Crystal, Symmetry, Case, Theory, Electronic DOS in a window of about ±0.4 eV centered on the Fermi energy [states/eV per atom]
Nb2CuAl, Pmmm, "neutral Nb-on-Cu antisite, 32-atom cell", DFT-PBEsol, 0.652